Computed values

When ZnHfO3 [R3c] is calculated with DFT-PBEsol, the lattice constant a is 5.264 Å, the lattice constant c is 14.27 Å, the density is 8.491 g/cm³, the mean distance to the nearest neighbour is 2.003 Å and the mean distance from Hf to its 6 nearest neighbours is 2.078 Å. We ran r2SCAN+D3(BJ) on indium incorporated on the molybdenum sublattice (site 1 of 2) in WMo2ReS8 [Pmm2] (1 in 4) and found that its lattice constant a is 3.207 Å, its lattice constant b is 12.22 Å, its lattice constant c is 5.619 Å, its mean distance from the doped site to its 6 nearest neighbours is 2.529 Å and its change in volume per atom is 2.759 %. When AgCuNiSn [Pmn21] is calculated with DFT-PBEsol, the lattice constant a is 4.336 Å, the lattice constant b is 5.004 Å, the lattice constant c is 5.463 Å, the density is 9.774 g/cm³, the mean distance to the nearest neighbour is 2.618 Å and the shortest distance between two atoms is 2.607 Å. We ran DFT-PBEsol on gallium incorporated on the silicon sublattice (next to 2 Ge, 1 Ir and 5 Ni) in IrNi3GeSi3 [Pm] (1 in 12) and found that its lattice constant a is 5.263 Å, its lattice constant b is 3.359 Å, its lattice constant c is 5.816 Å, its mean distance from the doped site to its 8 nearest neighbours is 2.539 Å and its change in volume per atom is 0.452 %. When zinc incorporated on the boron sublattice in B2Te5 [I4/m] (12.5% Zn) is calculated with DFT-PBE, the lattice constant a is 7.924 Å, the lattice constant c is 6.298 Å, the mean distance from the doped site to its 4 nearest neighbours is 2.625 Å and the change in volume per atom is 0.720 %. We ran DFT (r2SCAN) on gallium incorporated on the tin sublattice in ThCoSn [P-62m] (1 in 9) and found that its lattice constant a is 7.326 Å, its lattice constant c is 4.023 Å, its mean distance from the doped site to its 12 nearest neighbours is 3.028 Å and its change in volume per atom is -1.220 %. When copper incorporated on the manganese sublattice in MnPtSb [P4_2/mmc] (25% Cu) is calculated with DFT-PBEsol, the lattice constant a is 4.222 Å, the lattice constant c is 6.593 Å, the mean distance from the doped site to its 10 nearest neighbours is 2.930 Å and the change in volume per atom is -1.252 %. When Al2NP [R3m] is calculated with DFT-PBEsol, the lattice constant a is 3.445 Å and the lattice constant c is 17.43 Å. We ran DFT (LDA) on bismuth incorporated on the germanium sublattice (site 1 of 4) in GeSi2 [P3m1] (1 in 12) and found that its lattice constant a is 3.888 Å, its lattice constant c is 19.09 Å, its mean distance from the doped site to its 4 nearest neighbours is 2.633 Å and its change in volume per atom is 1.673 %. When oxygen incorporated on the nitrogen sublattice (next to 6 Hf) in Hf3ZrC2N2 [Pmm2] (12.5% O) is calculated with DFT (r2SCAN), the lattice constant a is 3.252 Å, the lattice constant b is 4.578 Å, the lattice constant c is 6.531 Å, the mean distance from the doped site to its 6 nearest neighbours is 2.376 Å and the change in volume per atom is 0.153 %. We ran DFT (r2SCAN) on GeSb2Te4 [R3m] and found that its lattice constant a is 4.259 Å and its lattice constant c is 43.23 Å. We ran DFT-PBE on Ga substituting for Si (site 1 of 2) in HfZrSi2O8 [I-4] (1 in 4) and found that its lattice constant a is 4.821 Å, its lattice constant c is 10.58 Å, its mean distance from the doped site to its 4 nearest neighbours is 1.860 Å and its change in volume per atom is 2.775 %. We ran DFT-PBE on bismuth incorporated on the tin sublattice in V6SnSb [Pm-3] (1 in 4) and found that its lattice constant a is 4.956 Å, its mean distance from the doped site to its 12 nearest neighbours is 2.812 Å and its change in volume per atom is 0.477 %. We ran DFT-PBEsol on aluminum incorporated on the germanium sublattice (site 2 of 2) in ordered Ge0.5Si0.5O2 [Pmmm] (1 in 6) and found that its lattice constant a is 2.776 Å, its lattice constant b is 6.085 Å, its lattice constant c is 6.114 Å, its mean distance from the doped site to its 6 nearest neighbours is 1.864 Å and its change in volume per atom is -0.399 %. When AlN (P63mc) is measured, a = 3.11, c = 4.98 Å (2H) and the density is 3.26 g/cm³ (point group 6mm). When AlN is calculated with DFT-PBE, the lattice constant a is 3.129 Å, the lattice constant c is 5.016 Å, the density is 3.201 g/cm³, the mean distance to the nearest neighbour is 1.902 Å and the mean distance from Al to its 4 nearest neighbours is 1.905 Å. When Pd3Ag [I4/mmm] is calculated with DFT-PBEsol, the lattice constant a is 3.898 Å, the lattice constant c is 7.911 Å, the density is 11.80 g/cm³, the mean distance to the nearest neighbour is 2.756 Å and the shortest distance between two atoms is 2.756 Å. In experiments on FeTe2 (Pnnm), a = 5.26 Å (ε, oP6, on the paper's own axes). We ran DFT-PBE on marcasite FeTe2 and found that its lattice constant a is 5.275 Å, its lattice constant b is 6.279 Å and its lattice constant c is 3.908 Å. We ran DFT-PBEsol on iodine incorporated on the selenium sublattice (8-fold site) in Cu3Se2 [Cmm2] (1 in 12) and found that its lattice constant a is 5.416 Å, its lattice constant b is 5.482 Å, its lattice constant c is 5.625 Å, its mean distance from the doped site to its 8 nearest neighbours is 2.867 Å and its change in volume per atom is 2.522 %. When GaIn2P2As [P3m1] is calculated with DFT (LDA), the lattice constant a is 4.073 Å and the lattice constant c is 9.982 Å. We ran DFT-PBE on TaW2CN2 [Cm] and found that its lattice constant a is 7.626 Å, its lattice constant b is 2.923 Å, its lattice constant c is 5.825 Å and its β of the conventional cell is 102.0 °. When Ga6As5Sb [P1] is calculated with DFT-PBEsol, the lattice constant a is 4.050 Å, the lattice constant b is 6.666 Å and the lattice constant c is 10.70 Å. When Sn4S5Se2Te [Cm] is calculated with DFT-PBE, the lattice constant a is 13.10 Å, the lattice constant b is 7.689 Å and the lattice constant c is 7.640 Å. When KTlBr2 [P-3m1] is calculated with DFT-PBEsol, the lattice constant a is 4.523 Å, the lattice constant c is 7.940 Å, the density is 4.761 g/cm³, the mean distance to the nearest neighbour is 3.272 Å and the shortest distance between two atoms is 3.264 Å. When germanium incorporated on the gallium sublattice (site 2 of 2) in InGa2AlAs4 [P1] (1 in 8) is calculated with DFT (LDA), the lattice constant a is 4.063 Å, the lattice constant b is 7.027 Å, the lattice constant c is 7.039 Å, the mean distance from the doped site to its 4 nearest neighbours is 2.471 Å and the change in volume per atom is 1.022 %. We ran DFT-PBE on Bi substituting for Sn (next to 4 S and 2 Se) in Sn2S3Se [Ima2] (1 in 8) and found that its lattice constant a is 7.705 Å, its lattice constant b is 10.77 Å, its lattice constant c is 7.473 Å, its mean distance from the doped site to its 6 nearest neighbours is 2.809 Å and its change in volume per atom is 1.896 %. When aluminum incorporated on the zinc sublattice in ZnCo2S4 [I4_1/amd] (1 in 4) is calculated with DFT-PBEsol, the lattice constant a is 6.713 Å, the lattice constant c is 9.474 Å, the mean distance from the doped site to its 4 nearest neighbours is 2.282 Å and the change in volume per atom is 0.014 %. When Li4SSe [R-3m] is calculated with DFT-PBE, the lattice constant a is 4.155 Å, the lattice constant c is 20.34 Å, the density is 2.273 g/cm³, the mean distance to the nearest neighbour is 2.509 Å and the shortest distance between two atoms is 2.479 Å. Measurements on LaAlO3 (rhombohedral perovskite, R-3c) find a density of 6.51 g/cm³. We ran DFT-PBEsol on LaAlO3 [Imma] and found that its lattice constant a is 5.339 Å, its lattice constant b is 7.539 Å, its lattice constant c is 5.362 Å, its density is 6.583 g/cm³, its mean distance to the nearest neighbour is 2.010 Å and its mean distance from La to its 12 nearest neighbours is 2.676 Å. When ordered GaSe0.5S0.5 [R3m] is calculated with PBE+D3(BJ), the lattice constant a is 3.682 Å, the lattice constant c is 23.43 Å, the density is 4.536 g/cm³, the mean distance to the nearest neighbour is 2.409 Å and the mean spacing of the layers is 7.810 Å. When Al3PAs2 [Imm2] is calculated with DFT (r2SCAN), the lattice constant a is 3.969 Å, the lattice constant b is 11.90 Å and the lattice constant c is 5.607 Å. We ran DFT-PBEsol on ordered Sn0.25Ge0.75 [P3m1] and found that its lattice constant a is 4.154 Å, its lattice constant c is 6.873 Å, its density is 5.442 g/cm³, its mean distance to the nearest neighbour is 2.511 Å and its shortest distance between two atoms other than H is 2.468 Å. When zinc incorporated on the arsenic sublattice (site 1 of 2) in BaSrPd4As4 [C2/m] (1 in 12) is calculated with DFT-PBE, the lattice constant a is 11.37 Å, the lattice constant b is 4.487 Å, the lattice constant c is 9.009 Å, the mean distance from the doped site to its 5 nearest neighbours is 2.657 Å and the change in volume per atom is 0.243 %.